According to TASK on r2SCAN geometries, the P-4m2 phase of GaAlAs2 with cadmium substituted for 3.12% of its gallium atoms (3.4×10²⁰ dopants per cm³) (ordered alloy, neutral dopants in a periodic supercell, undoped r2SCAN lattice parameters, without SOC) (remark: the same calculation in HSE06 missed its lab check) has an optical effective mass (undoped host with as many holes in rigid bands) of 0.464 m_e and a unscreened plasma energy (undoped host with as many holes in rigid bands) of 1.01 eV.
According to HSE, P on Ge's site near the interface of GeO2 on Ge(001) (3.6 Å into the Ge from interface 1) (remark: one site in one model; shallow levels aren't counted) has a stable charge with the Fermi level at the VBM of Ge of 1 e and a stable charge with the Fermi level at the CBM of Ge of -1 e.
At the PBEsol ΔSCF on r2SCAN geometries level, a pair made of a lanthanum-for-hafnium substitution and fluorine at an interstitial site in monoclinic hafnia (charge -2, atom: F with 3 Hf at 2.21 to 2.83 Å, 7 O at 2.35 to 2.72 Å and 1 La at 2.47 Å, part of the defect) (remark: such values missed their lab check, which had only other elements) shows a core-level F 1s binding-energy shift (relative to F on O's site at charge +1) of -2.00 eV.
At the r2SCAN+rVV10 level, the reaction 1/2 H2(g) → H(surface) on H/c-TaN(100) (cubic phase) with 2.6 H atoms nm⁻² adsorbed on the originally clean surface (simulation cell with a 0.77 nm² cross-section parallel to the surface) (remark: not checked against measurements; r2SCAN+rVV10's magnetism here may be an artefact; the starting surface has a lower form) shows a mean reaction energy (from zero up to this coverage) of -0.45 eV and a mean reaction energy (from 1.3 per nm² up to this coverage) of -0.42 eV.
According to ωB97M-V/C-PCM//B3LYP-D4, Si–O bond breaking by HF2⁻ in aqueous solution for Si(C6H5)(OH)2–OSiH3, a cluster model of a low-k dielectric film or silane monolayer (3 additional explicit water molecules, 1 M etchant, associative mechanism) (remark: this method missed its lab check; in ωB97M-V/SMD it lies below a neighboring minimum, so is no barrier from that side) has a Gibbs energy of the second transition state relative to the separated reactants (H transfer, 25 °C) of 36.0 kJ/mol.
At the HSE level, aluminum substituting for gallium together with added hydrogen near the amorphous Al2O3/amorphous InGaZnO4 interface (2.6 Å into the a-InGaZnO4 from interface 2) (remark: one site in one model; not checked against measurements) shows a binding energy (positive if bound) relative to a free H atom (Fermi level at the VBM of amorphous InGaZnO4) of 5.75 eV, a binding energy (positive if bound) relative to a free H atom (Fermi level at mid-gap of amorphous InGaZnO4) of 4.44 eV and a binding energy (positive if bound) relative to a free H atom (Fermi level at the CBM of amorphous InGaZnO4) of 3.13 eV.
According to r2SCAN+rVV10, the reaction Si-O + HCl → Si-Cl + H-O of one molecule with one Si-O bond in amorphous Hf2Si2O5N2 network (at one 1.58 Å bond picked for a low transition state, with the attacked Si bonded to 4 O, and the leaving O to 1 Si and 1 Hf at an angle of 139° to the bond, before the molecule comes) (remark: a learned potential made the glass) has a Bader charge of the attacked Si of 3.24 e and a Bader charge of the leaving O of -1.50 e.
According to RPBE//rev-vdW-DF2, the step in which adsorbed H2O and adsorbed I react to give adsorbed HI and adsorbed OH on Pt(111) (remark: probably too high; no saddle, and the path may rise further; the top lies below the separated reactants or products) has an energy of the proposed path's top above the separately adsorbed reactants of 2.05 eV.
According to RPBE on rescaled r2SCAN geometries, a free-standing [001] NW (diameter 1.51 nm) of titanium disilicide (Cmcm) (45 atoms/cell, cell formula Ti15Si30) (remark: not checked against measurements) has an excess energy over the bulk crystal (0 K) of 0.387 eV/atom and an excess energy per nominal surface area (0 K) of 1.62 J/m².
According to optB88-vdW//rev-vdW-DF2, SiCl4 adsorbed on Si-terminated MnP-type RhSi(011) (axes b < a < c) precovered with 12.6 Si per nm² (1.58 nm² of surface per periodic cell) (remark: the same calculation in rev-vdW-DF2 missed its lab check on clean surfaces; the search may have missed a lower arrangement of the layer) has an adsorption energy (negative if bound) of -0.57 eV and a change in adsorption energy from the clean surface (positive if weaker) of -0.01 eV.
At the r²SCAN level, sodium interstitial in amorphous Ru50Ti50 (atom relaxed after insertion at the largest voids, unweighted mean over sites) (remark: this method missed its lab check; a learned potential made the glass; single hops understate the barrier to diffusion) shows a barrier of the easiest single hop of 0.77 eV.
According to LDA on r2SCAN geometries, the (111) coherent twin boundary in cadmium selenide (F-43m) (rotational twin) has a step in an electron's potential energy across the fault (going towards the cation face) of 0.020 eV.
At the PBEsol on HSE06 geometries level, a pair made of a gallium-for-aluminum substitution and the oxygen self-interstitial in α-aluminum oxide (R-3c) (charge +1, spin 1/2, about C1 symmetry, nucleus: O with 1 O at 1.32 Å and 2 Al at 1.88 to 2.03 Å, 1.32 Å from the atom with the most spin) shows an isotropic ¹⁷O hyperfine coupling a of -11.8 MHz, an axial ¹⁷O hyperfine coupling b (A∥ = a + 2b) of -46.6 MHz, a quadrupole coupling eQVzz/h of ¹⁷O of -13.7 MHz and a net spin on the atom (in its Voronoi cell) of 0.254 electrons.
According to r²SCAN, fcc-Ir bicrystal with interstitial C at the asymmetric Σ27 (1 -4 1)/(-11 -4 5) interface, 35.4° misorientation (site ranked 47 of 148 by stability with a machine-learned interatomic potential (1 = most stable), 1.06 solute atoms/nm²) (remark: not checked against measurements) has a segregation energy from its most stable site in bulk Ir (negative if bound) of -1.27 eV.
According to HISS, interstitial H in amorphous In-Nb oxide (In:Nb = 5:1) (remark: a learned potential made the glass; not checked against measurements; in r2SCAN it would probably ionise first at some sites) has a standard deviation over sites of the lowest single-hop barrier (charge -1, H moves among the metals) of 0.43 eV.
According to harmonic transition-state theory on rev-vdW-DF2, Al(CH3)3Cl* + WO2Cl* → Al(CH3)2Cl* + WO2(CH3)Cl* on W(110) (remark: this method missed its lab check on barriers; a bond is so stretched that an adsorbate may be little more than its pieces; only an estimate, as no saddle converged) has a log10 of the forward rate constant in s⁻¹ (200 °C, per site at unit coverages) of 1.8, a log10 of the forward rate constant in s⁻¹ (300 °C, per site at unit coverages) of 3.6 and a log10 of the forward rate constant in s⁻¹ (400 °C, per site at unit coverages) of 4.8.
According to r2SCAN+rVV10, a surface O atom (bonded to 3 Zr, and to Al of the adsorbate; 0.8 Å below the adsorbate-free surface's top heavy atom) beside intact adsorbed AlCl3 on monoclinic ZrO2(-111) hydroxylated to 4.5 bridged OH groups/nm² (coverage 0.75 × 10¹⁴ cm⁻²) (remark: a bond of the surface opens) has a shortest bond length O-Zr of 2.24 Å, a longest bond length O-Zr of 2.37 Å and a bond length O-Al (to the adsorbate) of 1.91 Å.
At the RPBE//rev-vdW-DF2 level, MoCl5 on H-precovered Mo(321) (10.8 H/nm²) (1.11 nm² of surface per periodic cell) (remark: the same calculation in rev-vdW-DF2 missed its lab check on clean surfaces; it may split as it lands) shows an adsorption energy (negative if bound) of -2.93 eV.
According to r²SCAN, In2O3 (Ia-3) (bixbyite-type structure, in shear on (011) along [100], other stresses relaxed) has a distance between the In-O neighbours that the load stretches most (at 0% shear strain) of 2.228 Å, a distance between the In-O neighbours that the load stretches most (at 1.4% shear strain) of 2.241 Å, a distance between the In-O neighbours that the load stretches most (at 3.5% shear strain) of 2.262 Å, a distance between the In-O neighbours that the load stretches most (at 7% shear strain) of 2.304 Å, a distance between the In-O neighbours that the load stretches most (at 10.5% shear strain) of 2.355 Å and a distance between the In-O neighbours that the load stretches most (at 14% shear strain) of 2.417 Å.
At the HISS level, a pair made of a nitrogen-for-oxygen substitution and a vacancy on the gallium sublattice in beta-gallium(III) oxide (mean bond lengths 1.84 Å to the 4 O neighbours of the Ga site and 1.87 Å to the 3 Ga neighbours of the O site, net magnetization 0 μB at charge -2 and 1 μB at charge -3) (remark: one charge is never the lowest (negative U); a lower electronic state was found; the pair isn't bound at some charges; one vibration describes it poorly; from an extrapolated curve; such barriers missed their lab check, and real ones can be far lower) shows a Marcus capture barrier (electron capture at charge -2) of 0.21 eV.
According to r²SCAN, a Ga atom (bonded to 4 O; 3.69 Å from the defect) at an O vacancy (charge 0; the missing O was bonded to 2 In and 2 Ga; nearest metals Ga at 1.8 Å, In at 1.9 Å, Ga at 2.4 Å, In at 2.6 Å and Ga at 3.4 Å) in low-density amorphous structure of InGaZnO4 at 5.53 grams per cubic centimetre (remark: such values missed their lab check; a learned potential made the glass) has a quadrupole coupling C_Q of ⁷¹Ga of 20.3 MHz and a field-gradient asymmetry η of 0.87.
At the r2SCAN with a full core hole level, an O atom (neighbours Ga at 1.87 Å (which has 4 O), Zn at 1.89 Å (4 O), Ga at 1.90 Å (5 O)) in a-InGaZnO (In:Ga:Zn = 1:4:1) (defect-free, melt-quenched sample 5, broadened by 1 eV, energy scale aligned to the experimental peak of ZnO) (remark: such values missed their lab check; a learned potential made the glass) shows an onset of the O K-edge absorption (where the cross-section reaches 0.25 Mb) of 532.69 eV, a centroid of the O K-edge absorption (over 528 to 548 eV) of 538.86 eV, a peak energy of the O K-edge absorption (1st of 2 peaks) of 534.4 eV and a peak energy of the O K-edge absorption (2nd of 2 peaks) of 543.6 eV.
At the GGA-PBEsol level, antipolar orthorhombic (Pbca) HfO2 doped with 12.5 cat.% Sc, charge-compensated by oxygen vacancies on 3.12% of the O sites (lattice-matched to the polar phase's (111) plane under -2% biaxial strain, own minimum-energy orientation, cation disorder from a single Hf28Sc4O62 SQS) (remark: not checked against measurements) shows a shortest edge of the pseudocubic cell of 4.983 Å, a middle edge of the pseudocubic cell of 5.039 Å and a longest edge of the pseudocubic cell of 5.152 Å.
According to PBEsol on HSE06 geometries, a pair made of an aluminum-for-gallium substitution and a manganese-for-gallium substitution in wurtzite gallium nitride (charge +1, spin 3/2, about C1 symmetry, nucleus: Al with 4 N at 1.88 to 1.90 Å, part of the defect, 3.21 Å from the atom with the most spin) has a net spin on the atom (in its Voronoi cell) of 0.017 electrons.